Simulation summary

| crystal | symmetry | theory | result |
|---|---|---|---|
| YPt₇Ge₂ | I4/mmm | r2SCAN meta-GGA | Y 4d partial density of states at the Fermi level per eV per Y atom 0.16; Pt 5d partial density of states at the Fermi level per eV per Pt atom 0.21; Ge 4s partial density of states at the Fermi level per eV per Ge atom 0.049; Ge 4p partial density of states at the Fermi level per eV per Ge atom 0.22 |
| KCaNb₂O₆F | Imma | r2SCAN meta-GGA | hole mass along the b-axis 1.9 mₑ; hole effective mass along the c axis 2.5 mₑ; hole effective mass along a 4.2 mₑ |